Simulation summary

SrYCuS3 [Cmcm] by r²SCAN → length of lattice vector a 3.935 Å, lattice parameter b 13.00 Å, unit-cell edge length c 10.22 Å
Y2FeGa6 [Fm-3m, #225] by GGA-PBEsol → length of lattice vector a 8.563 Å, density 6.898 g cm⁻³, mean nearest-neighbour distance 2.529 Å, mean separation ⟨d⟩ between gallium and its 5 closest neighbors 2.624 Å
Ga2AlB2P5 [Cm], S substituting for P (site 5 of 5), 6.67% S by r²SCAN → length of lattice vector a 11.94 Å, lattice parameter b 3.651 Å, unit-cell edge length c 8.792 Å, ⟨d⟩ from the doped site to its 3 NNs 2.121 Å, volume change per atom 1.189 %
YVSe4 [I41/a, #88] by r²SCAN → length of lattice vector a 6.421 Å, unit-cell edge length c 14.65 Å, density 5.010 g cm⁻³, mean nearest-neighbour distance 2.402 Å, mean separation ⟨d⟩ between vanadium and its 4 closest neighbors 2.292 Å
Sn2PtS5Se [Cm, #8] by r2SCAN+D3(BJ) → length of lattice vector a 18.86 Å, lattice parameter b 3.659 Å, unit-cell edge length c 5.794 Å, density 5.582 g cm⁻³, mean nearest-neighbour distance 2.470 Å, lattice parameter β (conventional cell) 90.60 °
MoPt2-type WPt2, tin-for-platinum substitution, 1 in 18 by r²SCAN → length of lattice vector a 2.776 Å, lattice parameter b 3.993 Å, unit-cell edge length c 8.320 Å, ⟨d⟩ from the doped site to its 12 NNs 2.829 Å, volume change per atom 1.322 %
IrRhCoNi [R3m, #160] by GGA-PBEsol → length of lattice vector a 2.627 Å, unit-cell edge length c 24.80 Å, density 13.87 g cm⁻³, mean nearest-neighbour distance 2.496 Å, shortest nearest-neighbor distance 2.427 Å
ordered Si0.5Ge0.5 [P21/m, #11], arsenic-for-germanium substitution (next to 1 Ge and 3 Si), 25% As by r²SCAN → length of lattice vector a 5.487 Å, lattice parameter b 3.945 Å, unit-cell edge length c 7.927 Å, ⟨d⟩ from the doped site to its 4 NNs 2.456 Å, volume change per atom 0.504 %
scheelite LuVO4, gadolinium-for-lutetium substitution, 1 in 4 by GGA-PBEsol → length of lattice vector a 4.976 Å, unit-cell edge length c 11.03 Å, ⟨d⟩ from the doped site to its 8 NNs 2.363 Å, volume change per atom 1.721 %
Sr2Cu3O5 [Cmmm], Co substituting for Cu (site 1 of 2), 1 in 12 by r²SCAN → length of lattice vector a 3.930 Å, lattice parameter b 19.28 Å, unit-cell edge length c 3.479 Å, ⟨d⟩ from the doped site to its 4 NNs 1.933 Å, volume change per atom 0.226 %
wolframite-type MgMoO4, tin-for-magnesium substitution, 1 in 4 by r²SCAN → length of lattice vector a 4.721 Å, lattice parameter b 5.676 Å, unit-cell edge length c 4.976 Å, ⟨d⟩ from the doped site to its 6 NNs 2.099 Å, volume change per atom 2.079 %
chalcopyrite ZnSnAs2 [I-42d, #122], tantalum-for-zinc substitution, 1 in 8 by r²SCAN → length of lattice vector a 5.899 Å, unit-cell edge length c 11.82 Å, ⟨d⟩ from the doped site to its 4 NNs 2.497 Å, volume change per atom 1.654 %
Ti3Mo2Co [P4/mmm, #123] by r²SCAN → length of lattice vector a 3.096 Å, unit-cell edge length c 9.338 Å, density 7.319 g cm⁻³, mean nearest-neighbour distance 2.674 Å, mean separation ⟨d⟩ between titanium and its 8 closest neighbors 2.686 Å
Mg4SnSb [P4/mmm] by r²SCAN → length of lattice vector a 4.784 Å, unit-cell edge length c 6.874 Å, density 3.563 g cm⁻³, mean nearest-neighbour distance 2.924 Å, shortest nearest-neighbor distance 2.913 Å
ordered W0.75Mo0.25Si2 [P4/mmm, #123], iron-for-molybdenum substitution, 1 in 4 by r²SCAN → length of lattice vector a 3.206 Å, unit-cell edge length c 15.57 Å, ⟨d⟩ from the doped site to its 10 NNs 2.574 Å, volume change per atom -0.522 %
Pd3In [Pm-3m, #221], rhenium-for-palladium substitution, 1 in 24 by GGA-PBEsol → length of lattice vector a 3.971 Å, ⟨d⟩ from the doped site to its 12 NNs 2.786 Å, volume change per atom 0.095 %
CaScZn4 [F-43m, #216], lutetium-for-scandium substitution, 1 in 4 by r²SCAN → length of lattice vector a 7.564 Å, ⟨d⟩ from the doped site to its 16 NNs 3.184 Å, volume change per atom 0.925 %
Hf2PdSi2 [Immm, #71] by r²SCAN → length of lattice vector a 3.794 Å, lattice parameter b 5.371 Å, unit-cell edge length c 8.086 Å
Ir3Si [I4/mcm, #140] by r²SCAN → length of lattice vector a 5.244 Å, unit-cell edge length c 7.980 Å; vs measured: a = 5.222, c = 7.934 Å (SeTl type)
Ir3PtGe4 [Pm, #6] by r²SCAN → length of lattice vector a 5.573 Å, lattice parameter b 3.595 Å, unit-cell edge length c 6.297 Å
Hg4SSe2Te [Pmm2, #25], phosphorus-for-selenium substitution, 1 in 8 by r²SCAN → length of lattice vector a 4.361 Å, lattice parameter b 8.754 Å, unit-cell edge length c 6.199 Å, ⟨d⟩ from the doped site to its 4 NNs 2.459 Å, volume change per atom -1.279 %
Y3ZnGa2, (110) film, about 10 Å thick by GGA-PBEsol → length of lattice vector a 4.954 Å, lattice parameter b 10.70 Å, mean nearest-neighbour distance 3.004 Å, thickness d from the bottommost to the topmost atom 7.588 Å
Cr5BSi3 [P63/mcm, #193], aluminum-for-silicon substitution, 1 in 12 by GGA-PBEsol → length of lattice vector a 6.971 Å, unit-cell edge length c 4.629 Å, ⟨d⟩ from the doped site to its 13 NNs 2.600 Å, volume change per atom 0.752 %
SrMg4AgZn2 [R-3m, #166] by r²SCAN → length of lattice vector a 4.663 Å, unit-cell edge length c 29.27 Å